Computed values

GaHf/a-ZrO₂ gate stack | r²SCAN (remark: a learned potential made the glass; this method failed a lab check: effective work function on HfO₂) | EWF: 3.80 eV